(2×1)-reconstructed Si(100) surface with each dimer capped by one NH2 and one H and all NH2 on the same side of the row, band of the bend of SiH bonded to three Si (4 modes per cell) at the reacting site before the step N-H* + MoO2Cl2 → N-MoO2Cl* + HCl, cell covering 1.2 square nanometres | r2SCAN+rVV10 (remark: not checked against measurements; this method's intensities are noisy on Si and Ge, and weak ones by twofold or more) | IIR per cell (E ⊥ surface) 0.9 km/mol
low-cristobalite SiO2(101) (single-silanol coverage: 4.9 nm⁻²), band of the bend of OH bonded to Si (the lower in wavenumber of 2 such; 2 modes per cell) at the reacting site after the step Hf-O-H* + HfCl4 → Hf-O-HfCl3* + HCl (earlier: HfCl4 binds at O-H and loses Cl as HCl, then H2O replaces the grafted group's Cl with OH, releasing HCl (three times)), cell covering 1.6 square nanometres | GGA-PBEsol (remark: not checked against measurements; the product may have lower forms; less sure, as it couples to atoms that were held; rough, from few k-points) | total in-plane IR intensity per cell (both components added) 53 km/mol
hydroxylated α-Al2O3(0001) surface with 15.3 bridging OH groups per nm², band of the symmetric Si-C stretch of CH3 bonded to Si (one mode per cell) at the reacting site after the step O-H* + SiMe3(NMe2) → O-SiMe3* + HNMe2, cell covering 1.4 square nanometres | GGA-PBEsol (remark: not checked against measurements; the product may have lower forms) | IIR per cell (E ⊥ surface) 1.0 km/mol
HfO2(-111) (monoclinic, hydroxylated, terminal OH 2.3/nm², bridging OH 2.3/nm²), band of the O-H stretch of hydrogen-bonded OH bonded to two Hf (2 modes per cell) at the reacting site before the step OH* + EtSH → SEt* + H2O, cell covering 1.3 square nanometres | r2SCAN+rVV10 (remark: not checked against measurements) | IIR per cell (E ⊥ surface) 75 km/mol